Q: What does PBEsol+DMFT give for monoclinic V3Co7 (100) in C2/m, monoclinic (6.2 Å film)?
A: The largest long-lived d-shell local moment in the paramagnetic state is 0.622 μB, the maximum instantaneous local moment of a d shell is 2.031 μB and the m*/m_band is 1.934.

Q: What does PBEsol+DMFT give for a sheet of CuC4N2H4Cl2 in C2/m (1 layer)?
A: The largest long-lived d-shell local moment in the paramagnetic state is 0.757 μB and the maximum instantaneous local moment of a d shell is 0.886 μB.